DFT results

[PET-MAD-S 1.6 (machine-learned potential)] rhombohedral Ca1 Rh1 Zn2 (R3m): B_0 = 64 GPa
[DFT-r2SCAN] monoclinic Na2 Sb1 Sc1 Se4 (P2/m) (remark: doubtful): average electron effective mass = 0.35 m0